Calculations on the reaction O-H* + WF6 → O-WF5* + HF (first ligand exchange) on α-quartz SiO<sub>2</sub>(10-10) terminated by vicinal silanols at 7.6 per nm² (1.31 nm² surface cell) with transition-state theory on rev-vdW-DF2//r2SCAN+rVV10 (remark: r2SCAN+rVV10 missed its lab check on barriers) yield a log10 of the gas-surface reaction rate in s⁻¹ per free site at a reactant gas pressure of 1 Torr and 100 °C of -5.4, a log10 of the gas-surface reaction rate in s⁻¹ per free site at a reactant gas pressure of 1 Torr and 200 °C of -4.2, a log10 of the gas-surface reaction rate in s⁻¹ per free site at a reactant gas pressure of 1 Torr and 300 °C of -3.4, a log10 of the gas-surface reaction rate in s⁻¹ per free site at a reactant gas pressure of 1 Torr and 400 °C of -2.8, a log10 of the rate coefficient in s⁻¹ for crossing the barrier out of the adsorbed state at 100 °C of 2.9 and a log10 of the rate coefficient in s⁻¹ for crossing the barrier out of the adsorbed state at 200 °C of 4.6.
Calculations on the reaction Si3H8(g) → Si3H7* + H* (dissociative adsorption) at the two atoms of one dimer (bare Ge and bare Ge) on clean Ge(001)-(2×1) (2.56 nm² surface cell) with transition-state theory on rev-vdW-DF2//r2SCAN+rVV10 (remark: r2SCAN+rVV10 missed its lab check on barriers) yield a log10 of the gas-surface reaction rate in s⁻¹ per free site at a reactant gas pressure of 1 Torr and 300 °C of 0.4, a log10 of the gas-surface reaction rate in s⁻¹ per free site at a reactant gas pressure of 1 Torr and 400 °C of 0.3, a log10 of the gas-surface reaction rate in s⁻¹ per free site at a reactant gas pressure of 1 Torr and 500 °C of 0.3, a log10 of the rate coefficient in s⁻¹ for crossing the barrier out of the adsorbed state at 300 °C of 7.6, a log10 of the rate coefficient in s⁻¹ for crossing the barrier out of the adsorbed state at 400 °C of 8.3 and a log10 of the rate coefficient in s⁻¹ for crossing the barrier out of the adsorbed state at 500 °C of 8.8.
With transition-state theory on ωB97M-V//r2SCAN+rVV10, we obtain for the reaction GeCl2(g) + H* → GeHCl2* (insertion in a surface bond) at a surface Si atom on Si(111):H (1.15 nm² surface cell) (remark: not checked against measurements) a log10 of the gas-surface reaction rate in s⁻¹ per free site at a reactant gas pressure of 1 Torr and 400 °C of -5.6, a log10 of the gas-surface reaction rate in s⁻¹ per free site at a reactant gas pressure of 1 Torr and 600 °C of -4.0, a log10 of the gas-surface reaction rate in s⁻¹ per free site at a reactant gas pressure of 1 Torr and 800 °C of -2.9, a log10 of the gas-surface reaction rate in s⁻¹ per free site at a reactant gas pressure of 1 Torr and 1000 °C of -2.1, a log10 of the rate coefficient in s⁻¹ for crossing the barrier out of the adsorbed state at 400 °C of 3.1 and a log10 of the rate coefficient in s⁻¹ for crossing the barrier out of the adsorbed state at 600 °C of 5.1.